First-principles data

Task: estimate the r2SCAN+U result for CrPO4·H2O (C2/c).
Answer: me* along [101] 1.6 m_0 and electron effective mass along b 42 m_0

Q: What does r2SCAN+rVV10 give for C10H12MnN2O6 (C2/c)?
A: The me* at 11° from the (100) plane normal is 2.9 m_0, the electron effective mass along b is 4.2 m_0 and the electron effective mass at 11° from the c axis is 5.0 m_0.

Q: What does r2SCAN+rVV10 give for (NH4)2H2P2O6 (Pccn)?
A: The electron effective mass along the c axis is 0.77 m_0, the electron effective mass along b is 0.80 m_0 and the electron effective mass along the a axis is 1.8 m_0.

Task: estimate the r2SCAN+U result for Fr2LiMnO4 (Cmc21).
Answer: electron effective mass along the a axis 1.4 m_0

Q: What does r2SCAN give for Y3SbS6 (Cmc21)?
A: The electron effective mass along b is 0.78 m_0, the electron effective mass along the a axis is 1.1 m_0 and the electron effective mass along the c axis is 1.7 m_0.

Task: estimate the r2SCAN result for K2PbCr2O8 (R-3m).
Answer: electron effective mass in the ab plane 1.3 m_0

Q: What does r2SCAN+U give for Mn3Fe5O12 (P1)?
A: The electron effective mass along the c axis is 7.1 m_0.

Task: estimate the r2SCAN+rVV10 result for Ca(SH)Br (P63mc).
Answer: electron effective mass in the ab plane 0.72 m_0 and electron effective mass along the c axis 1.6 m_0

Q: What does r2SCAN give for LiP2 (P21/c)?
A: The electron effective mass at 4° from the c axis is 0.44 m_0, the electron effective mass along b is 0.61 m_0 and the me* at 4° from the (100) plane normal is 0.81 m_0.

Task: estimate the r2SCAN+U result for Sr2FeSbO6 (C2/m).
Answer: me* at 7° from the (100) plane normal 1.9 m_0, electron effective mass along b 2.7 m_0 and electron effective mass at 7° from the c axis 2.8 m_0

Q: What does r2SCAN give for Rb2HAsO4·2H2O (P21/c)?
A: The electron effective mass along b is 0.53 m_0 and the conduction-band effective mass normal to that direction is 0.51 m_0.

Q: What does r2SCAN give for RbScTi2O6 (C2/c)?
A: The electron effective mass along b is 2.1 m_0, the me* at 9° from the (100) plane normal is 2.2 m_0 and the electron effective mass at 9° from the c axis is 3.4 m_0.

Task: estimate the r2SCAN+rVV10 result for C12H10Ho2O16 (P-1).
Answer: electron m* at 7° relative to [10−1] 3.0 m_0, electron m* at 18° relative to [101] 8.5 m_0 and electron effective mass m* along a direction tilted 7° from the reciprocal axis b* 21 m_0

Task: estimate the r2SCAN result for IrS2Br (R-3m).
Answer: electron effective mass in the ab plane 0.86 m_0 and electron effective mass along the c axis 0.35 m_0

Q: What does r2SCAN give for huntite-type HoAl3(BO3)4?
A: The electron effective mass in the ab plane is 6.5 m_0 and the electron effective mass along the c axis is 1.4 m_0.

Task: estimate the r2SCAN+rVV10 result for C10H22O2 (P21/c).
Answer: electron effective mass along b 1.9 m_0, electron effective mass along the a axis 3.3 m_0 and electron effective mass perpendicular to the ab plane 17 m_0

Task: estimate the r2SCAN+rVV10 result for BaSn3Te4 (Cmmm).
Answer: electron effective mass along the a axis 0.11 m_0, electron effective mass along the c axis 0.14 m_0 and electron effective mass along b 0.40 m_0

Task: estimate the r2SCAN+rVV10 result for Pb15TiO17 (Pmm2).
Answer: electron effective mass along the a axis 0.33 m_0, electron effective mass along the c axis 0.43 m_0 and electron effective mass along b 8.5 m_0

Q: What does r2SCAN+U give for ilmenite-type CoMnO3?
A: The electron effective mass in the ab plane is 1.9 m_0 and the electron effective mass along the c axis is 18 m_0.

Task: estimate the r2SCAN+rVV10 result for Cd4SiSe6 (Cc).
Answer: electron effective mass along b 0.17 m_0 and conduction-band effective mass normal to that direction 0.16 m_0

Task: estimate the r2SCAN+rVV10 result for La2AsN (P2/c).
Answer: electron effective mass at 3° from the normal to the ab plane 0.27 m_0, effective electron mass at 3° to the a direction 1.0 m_0 and electron effective mass along b 1.6 m_0

Task: estimate the r2SCAN+rVV10 result for PbSnS3 (Pnma).
Answer: electron effective mass along b 0.35 m_0, electron effective mass along the c axis 0.46 m_0 and electron effective mass along the a axis 5.4 m_0

Task: estimate the r2SCAN+rVV10 result for RbLiNbBr6 (P-31c).
Answer: electron effective mass in the ab plane 11 m_0 and electron effective mass along the c axis 23 m_0

Q: What does r2SCAN give for LaCl2F (C2/c)?
A: The effective electron mass at 3° to the a direction is 16 m_0 and the electron effective mass along b is 29 m_0.